* Sn3GeO8 [Pmmm], +2.25% shear strain between [001] and [010]: mBJ CBM effective mass 0.24 m₀
* Ru4GeSi3 [R3, #146]: PET-OMat-S (machine-learned potential) compression modulus 187 GPa
* FePtNi6 [P4/mmm], +2.4% shear strain between [110] and [001]: GGA-PBEsol net spin moment 0.9 μB per atom
* ScGaAl2Sb4 [P4/mmm, #123]: r²SCAN (remark: without LO-TO splitting) maximum zone-center phonon frequency (no LO-TO splitting) 242 cm-1